Simulation summary

Calculations on a single W adatom on two layers of pseudomorphic Zn on Cu(100) with r2SCAN+rVV10 (remark: a lower site may have been missed; the adatom is metastable, as it's lower once it enters or rearranges the surface; the adatom is partly embedded, or the surface buckles under it; functionals disagree on its spin; the added element's arrangement is assumed) yield a nearest-neighbour distance to Zn at the preferred adsorption site of 2.47 Å, a height above the topmost atom of the clean surface at the most stable adsorption site of 1.37 Å, a Bader charge at the preferred adsorption site of 0.10 e and an adatom local spin magnetic moment, magnitude, by Hirshfeld analysis at the energetically most favourable site of 2.36 μB.